r²SCAN+rVV10 predicts that Ba2Mg(BO3)2 in R-3m has a bulk modulus of 105 GPa.
DFT-r2SCAN gives Co5Al8 in I-43m an energy of formation of -0.3 eV per atom.
DFT-PBEsol predicts that AgAl3As2Te2 in P-4m2 (temperature: 300) has a lattice thermal conductivity in its best direction at 300 K by the Boltzmann equation in PBEsol of 3.94 W/(m K), a mean lattice thermal conductivity with one isotope of each element at 300 K by the Boltzmann equation in PBEsol of 3.09 W/(m K), a share of the heat-carrying phonons' scattering that is by four-phonon collisions at 300 K by the Boltzmann equation in PBEsol of 24.0 %, a free path beyond which half of the heat is carried at 300 K by the Boltzmann equation in PBEsol of 16.6 nm, a lattice thermal conductivity along a at 300 K by the Boltzmann equation in PBEsol of 3.94 W/(m K) and a lattice thermal conductivity along b at 300 K by the Boltzmann equation in PBEsol of 3.94 W/(m K).
r²SCAN+D4 gives wolframite-type scandium tantalate an energy of formation of -3.5 eV per atom.
DFT-r2SCAN gives ordered Ba0.25Sr0.75ZrSe3 in Pm a lattice thermal conductivity in its best direction at 300 K by the Boltzmann equation in r2SCAN of 2.42 W/(m K).
DFT-r2SCAN gives ScNi6Ge6 in P6/mmm a net moment of 0.0 μB per atom.
DFT-r2SCAN gives KLaI4 in P2/c a density of 3.76 g/cm³, an energy above competing phases of 47 meV/atom and a cohesive energy of 3.36 eV/atom.
DFT-r2SCAN gives ordered ZnTe0.5S0.5 in I-42d (temperature: 300) a lattice thermal conductivity in its best direction at 300 K by the Boltzmann equation in r2SCAN of 14.51 W/(m K), a mean lattice thermal conductivity with one isotope of each element at 300 K by the Boltzmann equation in r2SCAN of 15.26 W/(m K), a share of the heat-carrying phonons' scattering that is by four-phonon collisions at 300 K by the Boltzmann equation in r2SCAN of 18.9 %, a free path beyond which half of the heat is carried at 300 K by the Boltzmann equation in r2SCAN of 223.6 nm, a lattice thermal conductivity along a at 300 K by the Boltzmann equation in r2SCAN of 14.19 W/(m K) and a lattice thermal conductivity along b at 300 K by the Boltzmann equation in r2SCAN of 14.19 W/(m K).
DFT-r2SCAN predicts that the (110) surface of NiPdSi2 in Pmc21 (no spin) has a surface energy of 1.4 J/m².
DFT-r2SCAN gives the (010) facet of Ni3RhZn4 in Pmmm (no spin) a surface energy of 1.8 J/m².
DFT-r2SCAN predicts that ordered Mg0.75Zn0.25Se in P-43m has a lattice thermal conductivity in its best direction at 300 K by the Boltzmann equation in r2SCAN of 16.24 W/(m K) and a rise in the lattice thermal conductivity in r2SCAN at 300 K with one isotope of each element of 7.2 %.
DFT-r2SCAN gives Sr2LaN2 in R-3m a volume of 25 Å³ per atom.